DFT results

When P on Ge's site next to Si on Ge's site in diamond-cubic Ge (space group Fd-3m) (at the measured lattice, charge +1) is calculated with r²SCAN, the 3-atom average QTAIM charge for the lower-valued of 2 kinds of Ge site 3.0 Å from the defect centre is -0.07 e, the q_Bader(Ge) at 3.0 Å from the defect centre (mean of 3 atoms, higher-valued of 2 distinct sets there) is 0.15 e, the ⟨q_Bader⟩ over 8 Ge atoms at 4.2 Å from the defect centre is 0.00 e and the ⟨q_Bader⟩ over 3 Ge atoms at 5.0 Å from the defect centre is 0.00 e.